1. amorphous GeSe, reaction Ge-Se + NH3 → Ge-NH2 + H-Se of one molecule with one Ge-Se bond, at one 2.43 Å bond picked for a low transition state, with the attacked Ge bonded to 2 Se and 2 Ge, and the leaving Se to 2 Ge at an angle of 94° to the bond: PBE0-D3(BJ) on r2SCAN+rVV10 geometries (remark: barely checked against measurements; a learned potential made the glass; probably about 0.2 eV too low, to judge by coupled cluster on molecules; the highest of 2 saddles) ETS (vs. free gas + empty glass) 1.14 eV, ΔE‡ relative to the molecule's lowest minimum beside the bond 1.56 eV
2. low-k organosilicate glass (SiCOH) with a 1:1 CH3:Si ratio (Si₂₂C₂₂O₃₃H₆₆ supercell), reaction Si-O + H2S → Si-SH + H-O of one molecule with one Si-O bond, single site chosen for low product energy, bond length: 1.65 Å, attacked Si coordination: 3 O + 1 C, leaving O coordination: 2 Si, bond angle at that O: 128°: PBE0-D3(BJ) on r2SCAN+rVV10 geometries (remark: barely checked against measurements; the glass is a bond-switching model; probably about 0.2 eV too low, to judge by coupled cluster on molecules) ETS (vs. free gas + empty glass) 1.68 eV, ΔE‡ relative to the molecule's lowest minimum beside the bond 1.92 eV
3. amorphous SiO_x (x = 1.75) in a supercell of composition Si₄₀O₇₀, reaction Si-O + HBr → Si-Br + H-O of one molecule with one Si-O bond, at one Si–O bond taken as typical, 1.63 Å long and at 147° to the leaving atom's other bond, attacked Si coordinated to 3 O and 1 Si, leaving O to 2 Si: r2SCAN+rVV10 (remark: barely checked against measurements; the glass is a bond-switching model; probably about 0.2 eV too low, to judge by coupled cluster on molecules; the attacked bond doesn't fully break; a higher saddle may lie on the way) ETS (vs. free gas + empty glass) 1.53 eV, ΔE‡ relative to the molecule's lowest minimum beside the bond 0.74 eV
4. SiCO glass without hydrogen (carbon content 9 at.%, represented by Si₄₂C₁₀O₆₄), reaction Si-C + H2S → Si-SH + H-C of one molecule with one Si-C bond, one representative site: d(Si–C) = 1.88 Å, attacked Si neighbors 2 O + 2 C, leaving C neighbors 4 Si, ∠Si–C–Si = 87°, 109°, 139° from this bond: r2SCAN+rVV10 (remark: barely checked against measurements; the glass is a bond-switching model; probably about 0.2 eV too low, to judge by coupled cluster on molecules) ETS (vs. free gas + empty glass) 1.84 eV, ΔE‡ relative to the molecule's lowest minimum beside the bond 2.30 eV